Calculated properties

According to RPBE//r2SCAN+rVV10, the reaction N(surface) + H2O(g) + 1/2 H2(g) → O(surface) + NH3(g) on O-exchanged, initially bare NbN(100) (7.7 N nm⁻² replaced) (0.78 nm² cell) (remark: not checked against measurements; a rebuilt layer, which a real surface needn't reach) has a mean energy of reaction for building up this coverage from zero of -0.53 eV and an avg. reaction energy, initial coverage 5.2 nm⁻², final coverage as stated of -0.54 eV. According to one-shot HSE06 on r2SCAN+rVV10 orbitals and geometries, a Pca2_1 HfO2 (010) slab in vacuum (6 cation layers) (polar axis c, 2×1 cell, bare, doped with 1 La for Hf and 1 interstitial H per 53 Å² cell, dopants in the outermost cation layer at the face with the higher vacuum level before doping) (remark: not checked against measurements; the k-mesh can miss a band edge) has an ionization potential, face with the higher vacuum level before doping of 6.97 eV, an IE at the face with the lower vacuum level in the undoped film of 8.89 eV, a χ, face with the higher vacuum level pre-doping of 1.48 eV, an electron affinity at the face with the lower vacuum level before doping of 3.40 eV and a theoretical E_gap (counting any surface states) of 5.49 eV. At the PBEsol ΔSCF on r2SCAN+rVV10 geometries level, a C atom (bonded to 3 H and Ga; one of 2 alike) of intact adsorbed GaMe3 on bare Co(0001) (coverage 1.19 per nm²) (remark: not checked against measurements; at best metastable, as a reacted form is lower) shows a ΔBE(C 1s) vs. C bonded to 3 H and Ga in GaMe3(g) (adsorbate-free surface work function added) of -1.65 eV. According to PBEsol, Al-doped m-Hf0.5Zr0.5O2 (P21/c), 6.25 cat% Al, with 1.56% compensating O vacancies (clamped to the polar phase's (001) plane at +1% biaxial strain, in its own lowest orientation, one quasi-random Hf15Zr15Al2O63 cell) (remark: not checked against measurements) has an energy above the polar Pca2_1 film of -49.3 meV per formula unit. At the PBEsol level, the band of the Hf-F stretch of F bonded to Hf and Mo (one mode per cell) at the reacting site after the step O-MoF5* + H2O → O-MoF4(OH)* + HF (earlier: MoF6 binds at O-H and loses F as HF) on hydroxylated (-111) face of monoclinic-phase HfO2 with singly coordinated OH at 2.3 nm⁻² and bridging OH at 2.3 nm⁻² (1.3 nm² cell) (remark: other bonds also changed, which the equation doesn't show; the product may have lower forms) shows an average bond length for the stretching mode of 2.142 Å. At the r²SCAN level, gold substituting for aluminum in α-Al2O3 [R-3c] (net spin 1 μB at charge +1 and 2 μB at charge 0) (remark: the carrier changes its orbital on the way; from an extrapolated curve; such barriers missed their lab check, and real ones can be far lower) shows an Eb,p (classical, CC diagram, q = 0 before capture) of 0.10 eV. At the rev-vdW-DF2 level, the splitting of surface-bound SiH3N(CH3)2 into adsorbed SiH2N(CH3)2 and one hydrogen adatom on the silicon-terminated (10-12) face of TaSi2 precovered with 6.5 iodine atoms per square nanometer (1.53 nm² cell) (remark: this method missed its lab check on clean surfaces' barriers; the surface itself rearranges; the search may have missed a lower arrangement of the layer; it binds differently on the clean surface) shows a difference in gas-referenced transition-state energy between the covered and clean surfaces (covered − clean) of 2.84 eV. According to PBE0-D3(BJ)//ωB97X-D3(BJ), the gas-phase dissociative ionization e⁻ + Se(OiPr)2 → Se(OiPr) + OiPr⁺ (rearranged) + 2 e⁻ (remark: not checked against measurements) has an Eth (thermochemical, 0 K) of 8.01 eV. At the ωB97M-V//ωB97X-D3(BJ) level, the gas-phase formation of Mo(OOH)I3 and HI from MoI4 and H2O2 by protonolysis (remark: this method missed its lab check on transition metals' reaction enthalpies) shows an enthalpy change of the reaction at 298 K of 0.2 kJ mol⁻¹, a Gibbs free energy change for the reaction at 100 °C and 1 bar of -1.1 kJ mol⁻¹, a Gibbs free energy change for the reaction at 200 °C and 1 bar of -2.2 kJ mol⁻¹, a Gibbs free energy change for the reaction at 300 °C and 1 bar of -3.4 kJ mol⁻¹ and a Gibbs free energy change for the reaction at 400 °C and 1 bar of -4.9 kJ mol⁻¹. At the HSE06 ΔSCF on r2SCAN+rVV10 geometries level, an F atom (bonded to C; F-C 1.36 Å) of intact adsorbed hexafluorobutadiene on bare m-ZrO2(-111) surface (coverage 0.75 per nm²) (remark: its lab check passed, but had no case like this; at best metastable, as a reacted form is lower) shows a F 1s BE (vs. E_vac of the adsorbate-free surface, one-point calibration to experiment) of 691.79 eV. According to rev-vdW-DF2, Ta(110) with subsurface interstitial S (1.6 S atoms/nm², most stable site 2.15 to 4.3 Å deep) (remark: this method missed its lab check on pure metals) has a reaction energy for H2S(g) → S(absorbed) + H2(g) (negative if exothermic) of -0.07 eV and an energy difference ΔE with respect to S at the surface adsorption site of 3.39 eV. At the r²SCAN level, a Zn atom (bonded to 4 O at 1.89 to 2.03 Å) in amorphous oxide of In and Zn in the atomic ratio 2:1 (defect-free, quenched sample 7) (remark: such values missed their lab check; a learned potential made the glass) shows a C_Q (e²qQ/h) of ⁶⁷Zn of -17.5 MHz and a quadrupolar asymmetry parameter ηQ of 0.29. At the r²SCAN level, CaO [Fm-3m] (in tension along [110], other stresses relaxed) shows a strain energy at 15% tensile strain of 145.4 meV atom⁻¹. According to r²SCAN, an O atom (bonded to 3 Ga at 1.84 to 1.90 Å) in amorphous multicomponent oxide with In, Ga and Zn cations in a mole ratio of 2:3:1 (defect-free, quenched sample 7) (remark: such values missed their lab check; a learned potential made the glass) has a nuclear quadrupole coupling constant C_Q of ¹⁷O of 6.01 MHz and a quadrupolar asymmetry parameter ηQ of 0.13. At the RPBE//rev-vdW-DF2 level, the elementary step NbI5* → NbI4* + I* on NbSi2(10-12) (Si termination) with N(CH3)2 pre-adsorbed at 3.3 per nm² (1.53 nm² cell) (remark: the barrier may be too high, as the path starts above the reactants' lowest state; the saddle has no imaginary mode on a rigid slab; the surface itself rearranges; the layer rearranges into a higher form than its reference, and a lower one may exist; the search may have missed a lower arrangement of the layer; the reactant is unbound in this method, so this means little) shows a barrier height from the adsorbed reactant to the transition state of 0.80 eV. At the HSE06-D3(BJ)//r2SCAN+rVV10 level, the reaction Ga (second layer) + Si (top layer) → Ga (top layer) + Si (second layer) (direct exchange between the top two layers; the two bonded atoms swap places directly, with no adatom or vacancy to help) on clean Si(001)-(2×1) (2.36 nm² cell) (remark: not checked against measurements; a bare dimer is flat rather than buckled in some state; its electronic state is in doubt) shows an Ea,fwd, largest local-minimum-to-saddle rise of 1.46 eV and a reverse barrier (largest rise from a minimum to a saddle) of 2.03 eV. According to r2SCAN+rVV10//rev-vdW-DF2, CH3N* → CH3* + N* on the Sc/Si-terminated ScSi(010) surface (lattice constants c < a < b) (remark: the same calculation in rev-vdW-DF2 missed its lab check) has a barrier height from the adsorbed reactant to the transition state of 1.63 eV. According to rev-vdW-DF2//r2SCAN+rVV10, the reaction O-H* + Sn(iPr)(NMe2)3 → O-Sn(iPr)(NMe2)2* + HNMe2 (first ligand exchange) on hydroxylated wurtzite ZnO(0001), with 5.6 bridging OH per nm² (1.08 nm² cell) (remark: r2SCAN+rVV10 missed its lab check on barriers; the path ends above the lowest product, and the step's own rise may be far lower; the polar slab has an unscreened field) has an effective energy barrier including the desorption step (largest climb from any state to any later state) of 0.59 eV. At the ωB97X-D3(BJ) level, the gas-phase formation of RhH2F4 and HF from RhHF5 and H2 by protonolysis (remark: a species has a lower, rearranged form; a species is a high-lying quartet, not what would really form) shows an interatomic distance R(Rh-H) of the newly created bond in the first product of 1.51 Å, a Mayer bond order of the first product's new rhodium–hydrogen bond of 0.87 and a Rh Hirshfeld charge (first product) of 0.77 e. At the r²SCAN level, a Si vacancy with added 2 H near the interface of SiO2 on the polar faces of 4H-SiC (0.7 Å into the 4H-SiC from interface 1, the Si face, (0001), of 4H-SiC against SiO2) (remark: one site in one model; the defect moves or rebonds away from this site; includes a wider rearrangement of the stack; a broken-symmetry spin state; not checked against measurements) shows an energy released on binding 2 free H atoms at constant charge 0 of 7.51 eV and a binding energy (positive if bound) relative to 2 free H atoms (Fermi level at the VBM of 4H-SiC) of 5.04 eV. At the r2SCAN+rVV10 level, a shorted metal-ferroelectric-metal structure of Pca2_1 Hf0.5Zr0.5O2(001) with O-terminated IrO2(100) as top and bottom electrodes (10 cation planes thick, ordered alloy, rutile IrO2 strained to fit the film, abrupt single-domain model, polarization counted from cubic fluorite, planes counted from the interface that the polarization points away from) (remark: not checked against measurements; the film became distorted at an interface) shows a Fermi-level density of states of cation layer 7 of 1.3e-05 per eV per cation, a Fermi-level density of states of cation layer 8 of 0.00016 per eV per cation, a Fermi-level density of states of cation layer 9 of 0.0027 per eV per cation and a Fermi-level density of states of cation layer 10 of 0.047 per eV per cation. According to r2SCAN molecular dynamics, one impact of a neutral 15 eV Ar atom on (100) face of TiN with no adsorbed species (incident along the normal, on a line that passes 1.08 Å from N at the top and 1.12 Å from Ti 0.2 Å below the top, slab at 0 K) (remark: not checked against measurements; one trajectory, not a mean) has a reflected Ar kinetic energy of 3.96 eV, an E_out/Ein for reflected Ar of 26.4 %, a θf (scattered Ar, from normal) of 16 deg and a scattering angle of reflected Ar relative to the incident direction of 164 deg. At the r2SCAN+rVV10 level, the reaction H2S(g) → SH* + H* (dissociative adsorption; SH goes to the Ga atom and H to the P atom) at two bonded surface atoms (bare Ga and bare P) on bare (110) face of GaP (1.25 nm² cell) shows a TS bond length of the new S-Ga bond of 2.38 Å, a TS bond length of the new H-P bond of 1.65 Å, a TS bond length of the scissile S-H bond of 1.80 Å and a lower bound for the imaginary frequency ν‡ at the saddle point of 890 cm-1. According to PBEsol + transition-state theory with r2SCAN vibrations, the W atom adsorbed on Si-terminated WSi2(101) (C11b phase) (ideal cut, lowest-energy termination) (remark: the same calculation in r2SCAN missed its lab check on pure metals' adatoms; this ideal face wouldn't be stable in equilibrium) has a base-10 logarithm of the defect diffusion coefficient (cm²/s) parallel to [010] at 300 °C of -10.6. At the r²SCAN level, an O atom (bonded to 1 Ga and 2 Zn; to 1 In, 1 Ga and 2 Zn without the defect; 2.73 Å from the defect) at an O vacancy with one H 2.2 Å away (charge -1; as H on metal; the missing O was bonded to 3 Ga; the metals nearest to the vacant site are Ga at 1.6 Å, Ga at 1.6 Å, Ga at 2.5 Å, Ga at 3.2 Å and Ga at 3.3 Å) in amorphous multicomponent oxide with In, Ga and Zn cations in a mole ratio of 1:3:2 (remark: such values missed their lab check; a learned potential made the glass; metals trap two of the electrons, and in HSE06 such forms are almost never as stable as charge +1) shows a nuclear quadrupole coupling constant C_Q of ¹⁷O of -2.52 MHz and a quadrupolar asymmetry parameter ηQ of 0.33. At the LAK on r2SCAN geometries level, a Zn atom (bonded to 4 O; to 5 O without the defect; 2.19 Å from the defect) at an O vacancy holding one H (charge -1; as H on metal; the missing O was bonded to 3 In and 1 Zn; nearest metals In at 1.8 Å, In at 2.1 Å, Zn at 2.2 Å, In at 2.3 Å and Ga at 3.2 Å) in amorphous multicomponent oxide with In, Ga and Zn cations in a mole ratio of 2:1:1 (remark: such values missed their lab check; a learned potential made the glass; it may ionize in a larger cell; metals trap two of the electrons, and in HSE06 such forms are almost never as stable as charge +1) shows a C_Q (e²qQ/h) of ⁶⁷Zn of 44.4 MHz. At the LAK on r2SCAN geometries level, F-43m AlP with [Sn_Al] = 1.5×10²¹ cm⁻³ (6.25% of Al sites) (periodic array of neutral dopants, at the undoped r2SCAN lattice, no spin-orbit coupling) (remark: the same calculation in HSE06 missed its lab check) shows an optical effective mass of the undoped host in the rigid-band approximation at the same electron concentration of 0.484 m₀ and an unscreened intraband plasma energy ħω_p of the dopant-free host with the Fermi level rigidly shifted to the same electron density of 2.08 eV. According to HSE06 on r2SCAN geometries, an O atom (of a hydroxyl; neighbours In at 2.16 Å (which has 6 O), In at 2.30 Å (5 O), In at 2.37 Å (6 O); H at 0.979 Å; 0.98 Å from the defect) at interstitial H (charge +1; as a hydroxyl; nearest metals In at 2.5 Å, In at 2.5 Å, In at 2.6 Å, In at 3.1 Å and Ga at 3.3 Å) in amorphous multicomponent oxide with In, Ga and Zn cations in a mole ratio of 3:2:1 (remark: such values missed their lab check; a learned potential made the glass) has a nuclear quadrupole coupling constant C_Q of ¹⁷O of -5.05 MHz and a quadrupolar asymmetry parameter ηQ of 0.27. At the harmonic transition-state theory on r2SCAN+rVV10//rev-vdW-DF2 level, the reaction Hf(NH3)CpCl3* → Hf(NH2)CpCl3* + H* on Hf/N-terminated HfN(100) (remark: the same calculation in rev-vdW-DF2 missed its lab check on barriers; the barrier may be far too high, as the path may not begin at the reactant's lowest pose) shows a log10 of the site-normalized backward rate constant in s⁻¹ at unit coverages, 300 °C of -12.2. At the CCSD(T)//ωB97X-D3(BJ) level, the gas-phase dissociation SnMe3(NSi2H6) → SnMe2(NSi2H6) + CH3 (remark: not checked against measurements) shows a BDE at 0 K of 2.98 eV. At the PBEsol on HSE06 geometries level, the oxygen vacancy paired with sulfur substituting for oxygen in α-quartz SiO2 [P3221] (charge -1, spin 1/2, about C1 symmetry, nucleus: Si with 2 O at 1.66 to 1.69 Å, 1 S at 2.15 Å and 1 Si at 2.37 Å, with the most spin) (remark: a lower, rearranged state exists) shows a net spin within the atom's Voronoi cell of 0.312 electrons. According to r2SCAN+rVV10//rev-vdW-DF2, the reaction Rh(acac)(cod)* → Rh(acac)* + cod* on Rh(211) precovered with 7.3 CO per nm² (1.78 nm² cell, acac: acetylacetonate, cod: 1,5-cyclooctadiene) (remark: the same calculation in rev-vdW-DF2 missed its lab check on clean surfaces' barriers; the clean surface was searched harder than the layer; DFT didn't follow the whole path; the slab's lower magnetic state isn't used; it binds differently on the clean surface) has a difference in gas-referenced transition-state energy between the covered and clean surfaces (covered − clean) of 3.63 eV.